An N atom (bonded to 2 C and Ta, and to Hf of the surface; one of 2 alike) of intact adsorbed Ta(NMe2)5 on bare monoclinic HfO2(-111) (coverage 0.76 per nm²) was studied in HSE06 ΔSCF on r²SCAN+rVV10 geometries (remark: not checked against measurements; partly dissociated, with a bond stretched by over 18%), where its core-level N 1s binding-energy shift (relative to N bonded to 2 C and Ta in gaseous Ta(NMe2)5, a mean over 5 such atoms) equals -0.03 eV.